When aqueous [MoF6]²⁻ (octahedral, triplet) is calculated with B3LYP-D4/C-PCM with no outer waters, the interatomic distance between bonded molybdenum and fluorine atoms is 1.975 angstrom.